Simulation summary

| formula | space group | system | functional | remark | result | expt. |
|---|---|---|---|---|---|---|
| rhombohedral Ta5CN4 | R-3m | - | r²SCAN | - | cell volume per atom 10.8 Å^3/atom | - |
| ScAu2Ga | Cmcm | - | r²SCAN | - | bulk modulus 116 GPa | - |
| monoclinic Cs2Lu2Ti3O10 | C2/c | - | r2SCAN+U+rVV10 | - | formation energy from the elements -3.28 eV per atom | - |
| orthorhombic LaI2Cl | Cmcm | (041)-oriented surface | r2SCAN+rVV10 | - | surface formation energy 0.16 J/m² | - |
| B2 iron monosilicide | - | - | PBEsol | - | ρ 6.84 g cm⁻³; E_compound − E_competing phases 8 meV/atom; DOS(E_F) 0.23 per eV per atom | FeSi (P213): density = 6.16 g/cm³ (X-ray) |
| triclinic FeAl10Mo9O30 | P1 | - | r2SCAN+U | - | cell volume per atom 11.9 Å^3/atom | - |
| hexagonal Ge2MoN4 | P-6m2 | carriers: electrons | HSE06 | or more | HSE06 electron effective mass along the heaviest direction 50 m_0 | - |
| rhombohedral K3LaIrO6 | R-3c | - | PBEsol | - | bulk modulus 46 GPa | - |
| Ti2TaMo3Ru | Pnma | - | r²SCAN | - | formation energy from the elements -0.33 eV per atom | - |
| trigonal K2OsF6 | P-3m1 | - | r²SCAN | - | ρ 4.79 g cm⁻³; E_compound − E_competing phases -26 meV/atom; cohesion energy 4.20 eV per atom | - |
| trigonal Ca2Bi2Mg2O9 | P-3c1 | - | HSE06 | - | calculated smallest direct gap 3.31 eV | - |
| monoclinic Ag2ZnNiO4 | C2/c | - | HSE06 | - | calculated electronic band gap 1.44 eV | - |